compound  case  functional  remark  result
amorphous InGaZnO4 with 6.9 OH per nm²  band of the O-H stretch of hydrogen-bonded OH bonded to Ga (one mode per cell) at the reacting site before the step O-HfCl3* + H2O → O-HfCl2(OH)* + HCl (earlier: HfCl4 binds at O-H and loses Cl as HCl), 1.2 nm² cell  r2SCAN+rVV10  one small patch, and a learned potential made the glass; other bonds also changed, which the equation doesn't show  ⟨d⟩ of the stretching bonds 0.970 angstrom; k_∥ (Cartesian, interatomic, along the bond) 46.2 eV/Å²; hydrogen-bonded H···O separation 2.08 angstrom
α-cristobalite SiO2(101) with a single-silanol density of 4.9 nm⁻²  band of the In-O stretch of O bonded to Hf and In (one mode per cell) at the reacting site after the step Hf-O-H* + InMe3 → Hf-O-InMe2* + CH4 (earlier: HfCl4 binds at O-H and loses Cl as HCl, then H2O replaces the grafted group's Cl with OH, releasing HCl (three times)), 1.6 nm² cell  r2SCAN+rVV10  the product may have lower forms  ⟨d⟩ of the stretching bonds 2.150 angstrom; k_∥ (Cartesian, interatomic, along the bond) 6.5 eV/Å²
clean (0001) surface of ruthenium  band of the C-O stretch of O bonded to C and Ru (the lower in wavenumber of 2 such; one mode per cell) at the reacting site before the step W(CO)5* → W(CO)4* + CO* (earlier: W(CO)6 dissociates at its bond to CO), 1.0 nm² cell  rev-vdW-DF2  -  ⟨d⟩ of the stretching bonds 1.237 angstrom
hydroxylated monoclinic HfO2(-111) with terminal and bridging OH densities of 2.3 and 2.3 nm⁻² respectively  band of the Zr-O stretch of O bonded to two Hf and Zr (mixed with the skeletal bend at Hf bonded to Cl and six O; one mode per cell) at the reacting site after the step O-H* + ZrCl4 → O-ZrCl3* + HCl, 1.3 nm² cell  r2SCAN+rVV10  the product may have lower forms  ⟨d⟩ of the stretching bonds 1.996 angstrom; k_∥ (Cartesian, interatomic, along the bond) 11.1 eV/Å²; relative weight of the specified vibration in the band 34 %
clean (110) surface of tungsten  band of the symmetric N-C stretch of CH3 bonded to N (one mode per cell) at the reacting site after the step SiMe3(NMe2) → SiMe3* + NMe2*, 1.1 nm² cell  rev-vdW-DF2  the product may have lower forms  ⟨d⟩ of the stretching bonds 1.478 angstrom
bare Al(111)  band of the symmetric Al-Si stretch of Si bonded to three Al and two C (mixed with the motion of the slab's own bonds; one mode per cell) at the reacting site after the step SiMe3* → SiMe2* + Me* (earlier: SiMe3(NMe2) dissociates at its bond to NMe2), 1.1 nm² cell  rev-vdW-DF2  the product may have lower forms  ⟨d⟩ of the stretching bonds 2.678 angstrom
Si(100)-(2×1), with one H on each dimer atom  band of the C-C stretch of CH3 bonded to C (mixed with the N-C stretch of CH2 bonded to C and N; the 3rd highest in wavenumber of 3 such; 2 modes per cell) at the reacting site after the step Si-H* + Hf(NEtMe)4 → Si-Hf(NEtMe)3* + HNEtMe, 1.2 nm² cell  rev-vdW-DF2  the product may have lower forms  ⟨d⟩ of the stretching bonds 1.531 angstrom
β-Si3N4(0001) with 6.0 NH2 and 6.0 NH per nm²  band of the antisymmetric N-H stretch of NH2 bonded to Hf (one mode per cell) at the reacting site before the step N-Hf(NH2)(NEtMe)2* + NH3 → N-Hf(NH2)2(NEtMe)* + HNEtMe (earlier: Hf(NEtMe)4 binds at N-H and loses NEtMe as HNEtMe, then NH3 replaces the grafted group's NEtMe with NH2, releasing HNEtMe), 1.5 nm² cell  r2SCAN+rVV10  -  ⟨d⟩ of the stretching bonds 1.014 angstrom; k_∥ (Cartesian, interatomic, along the bond) 41.2 eV/Å²